First-principles data

We ran PET-MAD-S 1.6 (machine-learned potential) on neutral interstitial Sn (Sn_i) in niobium tin sulfide NbSnS4 in P3m1 (vs. pure elements, 24 atoms/cell) (remark: doubtful: it includes the strain energy of another functional's geometry) and found that its defect formation enthalpy ΔH_f is 0.90 eV.
We ran r2SCAN meta-GGA on a neutral missing Ge atom (VGe) in W3Ge2Si4 in I4/mmm (vs. pure elements, 36 atoms/cell) (remark: doubtful: it includes the strain energy of another functional's geometry) and found that its defect formation enthalpy ΔH_f is 1.84 eV.
We ran PET-MAD-S 1.6 (machine-learned potential) on neutral interstitial Pd (Pd_i) in PdTeSe in P3m1 (vs. pure elements, 27 atoms/cell) and found that its defect formation enthalpy ΔH_f is 0.05 eV.
We ran DFT (PBEsol) on neutral interstitial S (S_i) in strontium disulfide in I4/mcm (24-atom cell, S-rich growth conditions) and found that its defect formation enthalpy ΔH_f is 1.53 eV.
When a neutral Se-on-S antisite defect (SeS) in PdSeS in P2_12_12_1 (vs. pure elements, 24 atoms/cell) is calculated with optB88-vdW (remark: doubtful: it includes the strain energy of another functional's geometry), the defect formation enthalpy ΔH_f is 0.34 eV.
We ran MACE-MPA-0 (machine-learned potential) on a neutral missing Y atom (VY) in yttrium scandium indium nitride YSc2InN4 in R3m (vs. pure elements, 32 atoms/cell) and found that its defect formation enthalpy ΔH_f is 5.82 eV.
When a neutral missing Hf atom (VHf) in hafnium titanium nitride Hf2Ti5N7 in P-1 (vs. pure elements, 28 atoms/cell) is calculated with DFT (PBEsol), the defect formation enthalpy ΔH_f is 3.49 eV.
When a neutral missing Te atom (VTe) (site 4 of 6) in BiSb3Te6 in Cm (vs. pure elements, 30 atoms/cell) is calculated with PET-OMAD-S+D3(BJ) (machine-learned potential), the defect formation enthalpy ΔH_f is 1.47 eV.